Simulation summary

1. hexagonal cobalt chromium germanide Co6CrGe6 (space group P6/mmm): PBE formation enthalpy -0.15 eV atom⁻¹
2. L12 Cu3Au (space group Pm-3m): MACE-MPA-0 (machine-learned potential) formation enthalpy -0.03 eV atom⁻¹ [experiment: formation enthalpy -0.0694 eV/atom (L12)]
3. rhombohedral InSSbTe2 (space group R3m): revTPSS (remark: doubtful: it includes the strain energy of another functional's geometry) formation enthalpy -0.05 eV atom⁻¹
4. monoclinic yttrium indium gallium nitride YInGa2N4 (space group Cm): PET-OMat-S (machine-learned potential) formation enthalpy -0.34 eV atom⁻¹
5. rhombohedral BeSeTeZn (space group R3m): PET-OMat-S (machine-learned potential) formation enthalpy -0.48 eV atom⁻¹
6. trigonal C2Ge2Pb3Sn (space group P3m1): PET-OMAD-S (machine-learned potential) formation enthalpy 0.86 eV atom⁻¹
7. gamma-ZrH (space group P42/mmc): revTPSS (remark: doubtful: it includes the strain energy of another functional's geometry) formation enthalpy -0.48 eV atom⁻¹
8. orthorhombic Al2PSb (space group Ima2): SevenNet-0 (machine-learned potential) formation enthalpy -0.35 eV atom⁻¹
9. monoclinic Co7AuIn4 intermetallic (space group P2/m): r2SCAN formation enthalpy 0.20 eV atom⁻¹
10. monoclinic indium gallium aluminum phosphide In2GaAl3P6 (space group Cm): PBE formation enthalpy -0.45 eV atom⁻¹
11. trigonal S3TaTeW (space group P3m1): PET-OMAD-S (machine-learned potential) (remark: doubtful: it includes the strain energy of another functional's geometry) formation enthalpy -0.79 eV atom⁻¹
12. tetragonal mercury lead selenide HgPbSe2 (space group P4/mmm): vdW-DF2 formation enthalpy -0.39 eV atom⁻¹
13. tetragonal Cs5Sr2Bi3 intermetallic (space group I4/mmm): r²SCAN+rVV10 (remark: doubtful: it includes the strain energy of another functional's geometry) formation enthalpy -0.70 eV atom⁻¹
14. Ag2CuIn (space group P3m1): LDA (remark: doubtful: it includes the strain energy of another functional's geometry) formation enthalpy 0.16 eV atom⁻¹
15. trigonal tantalum rhenium molybdenum phosphide Ta2ReMoP4 (space group P3m1): PBEsol formation enthalpy -0.73 eV atom⁻¹
16. orthorhombic lead bismuth titanium oxide PbBi2TiO6 (space group Pmm2): SevenNet-0 (machine-learned potential) formation enthalpy -1.68 eV atom⁻¹